First-principles data

r2SCAN+rVV10 predicts that a (001)-oriented surface of tetragonal Hf4GaP [P4/mcc, no. 124] has a surface energy of 2.3 J/m2.